DFT results

[r2SCAN ΔSCF on r2SCAN+rVV10 geometries] pristine (001) facet of m-HfO₂, C atom (bonded to 3 F and C; C-F 1.31 to 1.43 Å, C-C 1.54 Å) of intact adsorbed hexafluoroacetylacetone (enol), coverage 0.95 per nm² (remark: not checked against measurements; the surface is metastable, as it has a lower form; at best metastable, as a reacted form is lower; a bond of the surface opens; less sure, as electrons probably drifted into a level that the hole pulls down): C 1s photoelectron binding-energy shift ΔE_b measured from the C of a free hexafluoroacetylacetone (Hhfac) molecule that is bonded to 3 F and C at heavy-atom distances of 1.34, 1.34, 1.34 and 1.52 Å = -0.94 eV, final-state (screening) part of the C 1s shift (relative to C bonded to 3 F and C in gaseous Hhfac, 1.34, 1.34, 1.34 and 1.52 Å from its heavy neighbours) = -1.33 eV
[r2SCAN ΔSCF on r2SCAN+rVV10 geometries] pristine β-Ga₂O₃(010), C atom (bonded to 3 H and Si; one of 3 alike) of intact adsorbed SiMe3(NMe2), coverage 0.73 per nm² (remark: not checked against measurements; the surface is metastable, as it has a lower form): XPS chemical shift of C 1s with respect to C bonded to 3 H and one Si in gaseous (dimethylamino)trimethylsilane = 0.43 eV, initial-state component of the C 1s chemical shift with respect to C with one Si and 3 H neighbours in N,N-dimethyltrimethylsilylamine vapour = 1.59 eV, C 1s XPS shift, final-state part (ref. C bonded to 3 H and 1 Si in SiMe3(NMe2) gas) = -1.16 eV
[HSE06 ΔSCF on r2SCAN+rVV10 geometries] bare anatase TiO2(101), C atom (bonded to H and 2 C) of intact adsorbed hexafluoroacetylacetone (enol), coverage 0.86 per nm² (remark: not checked against measurements; at best metastable, as a reacted form is lower): chemical shift ΔE_b of the C 1s binding energy relative to the C site bonded to H and 2 C in gas-phase hfacH = -1.97 eV
[HSE06 ΔSCF on r2SCAN+rVV10 geometries] hydroxylated α-Al₂O₃(0001) (15.3 bridging OH/nm²), C atom (in C2CoO2; bonded to O and Co; one of 2 alike) of the adsorbed product of the step O-H* + CoCp(CO)2 → O-Co(CO)2* + CpH, coverage 0.73 per nm² (remark: not checked against measurements; the product may have lower forms; less sure, as electrons probably drifted into a level that the hole pulls down): core-level C 1s binding-energy shift (relative to C bonded to O and Co in gaseous CoCp(CO)2) = -1.21 eV
[HSE06 ΔSCF on r2SCAN+rVV10 geometries] β-Si3N4(0001) with 6.0 NH2 and 6.0 NH per nm², C atom (in a molecule with no bond to the surface; bonded to 2 H, N and C; one of 4 alike) of intact adsorbed SiH2(NEt2)2, coverage 0.67 per nm² (remark: not checked against measurements): C 1s CLS relative to the free SiH2(NEt2)2 molecule, C bound to 2 H, N and C = -1.13 eV
[PBEsol ΔSCF on r2SCAN+rVV10 geometries] amorphous Si₂N₂O terminated with 1.7 NH₂, 3.4 OH and 3.4 NH per nm², C atom (bonded to 3 H and In; one of 3 alike) of intact adsorbed InMe3, coverage 0.85 per nm² (remark: not checked against measurements; one small patch, and a learned potential made the glass; the surface is metastable, as it has a lower form): C 1s BE shift relative to C coordinated to 3 H and one In in trimethylindium (TMI) vapor = -1.23 eV
[HSE06 ΔSCF on r2SCAN+rVV10 geometries] (101)-oriented α-cristobalite SiO₂ with a single-silanol surface concentration of 4.9 × 10¹⁴ cm⁻², C atom (in C2H6O2Sb; bonded to 3 H and C) of the adsorbed product of the step O-Sb(OEt)2* + H2O → O-Sb(OH)(OEt)* + EtOH (earlier: Sb(OEt)3 binds at O-H and loses OEt as EtOH), coverage 0.61 per nm² (remark: not checked against measurements; the product may have lower forms; less sure, as electrons probably drifted into a level that the hole pulls down): core-level C 1s binding-energy shift (relative to C bonded to 3 H and C in gaseous Sb(OEt)3) = 0.14 eV
[r2SCAN ΔSCF on r2SCAN+rVV10 geometries] H/Ru(0001) (1 ML, fcc hollow), C atom (in C4H9O; bonded to 2 H and 2 C; one of 2 alike) of reacted butanal (turned into C4H9O (with H from the slab, on Ru)), coverage 0.99 per nm² (remark: not checked against measurements; other products may be lower; the hole is probably overscreened in this small cell): core-level C 1s binding-energy shift (relative to C bonded to 2 H and 2 C in gaseous butanal, a mean over 2 such atoms, after adding the adsorbate-free surface's work function) = -1.37 eV, final-state (screening) part of the C 1s shift (relative to C bonded to 2 H and 2 C in gaseous butanal, a mean over 2 such atoms, after adding the adsorbate-free surface's work function) = -1.62 eV